1. SrNb8O14 in Pbam, (110) surface, ending in Sr2O2 over Nb, from the bulk band edges: HSE06 IP 3.72 eV
2. tetragonal Ti₃P (titanium phosphide) in P4₂/n: r2SCAN V/N 15.4 Å³/atom